Computed values

ZrNi2In [P63/mmc]
functional: MACE-MPA-0 (machine-learned potential)
lowest optical phonon frequency at Γ (imaginary shown as negative): 82.18 1/cm